Cs2NpI4Cl2 (C2/m) was studied in r²SCAN+U, where its formation energy equals -1.75 eV per atom.

Zr3Ir2CuAl3 (P-62m) was studied in DFT-r2SCAN, where its formation energy equals -0.82 eV per atom.

tetragonal VCr3Ni12 (P4/mmm) was studied in DFT-r2SCAN, where its formation energy equals -0.04 eV per atom.

Within DFT-r2SCAN, Sc5Co2Sn (I4/mcm) is found to have a formation energy of -0.33 eV per atom.